First-principles data

Al₂RuCo [P4/mmm] was studied in r²SCAN, where its imaginary part of the dielectric constant due to interband transitions at 0.5 eV equals 46, its imaginary part of the dielectric constant due to interband transitions at 0.75 eV equals 29, its imaginary part of the dielectric constant due to interband transitions at 1 eV equals 26, its imaginary part of the dielectric constant due to interband transitions at 1.25 eV equals 24, its imaginary part of the dielectric constant due to interband transitions at 1.5 eV equals 16 and its imaginary part of the dielectric constant due to interband transitions at 2 eV equals 12. Pu₂YCa₃N₆ [C2/m] was studied in r²SCAN, where its unsigned on-site spin magnetic moment (Pu, w/ SOC) equals 3.18 μB, its unsigned on-site spin magnetic moment (N, w/ SOC) equals 0.13 μB and its total spin magnetization with SOC equals 6.70 μB per formula unit.